Calculated properties

SnSbTe2Cl (R3m) by HSE06 hybrid DFT → calculated direct gap E_g^dir 1.22 eV